BC2N (P2221), -0.8% biaxial strain in the (010) plane
functional: PBEsol
remark: without LO-TO splitting
highest-frequency Γ mode without LO–TO splitting: 1257 cm-1

InAlPAs (R3m), +6.75% shear strain between [1-100] and [0001]
functional: PBE
remark: without LO-TO splitting
highest-frequency Γ mode without LO–TO splitting: 372 cm-1